Computed values

amorphous TiO2 film surface with an areal OH density of 4.1/nm², reaction C4H9S* → C4H8 + S* + H* at a full inhibitor layer of butanethiol (bound by BuSH + OH* → C4H9S* + H2O; 2.7 per nm²), 1.46 nm² cell by transition-state theory on ωB97M-V//r2SCAN+rVV10 (remark: r2SCAN+rVV10 missed its lab check on layers' densities and losses; one patch of a glass that a learned potential made; other bonds change too; the loss may only thin the layer; with estimated vibrations) => log10 of net reaction events per site per second at 150 °C, disregarding competing reactions -16.1, log10 of net reaction events per site per second at 250 °C, disregarding competing reactions -10.6, log10 of net reaction events per site per second at 350 °C, disregarding competing reactions -6.8, log10 of net reaction events per site per second at 450 °C, disregarding competing reactions -4.1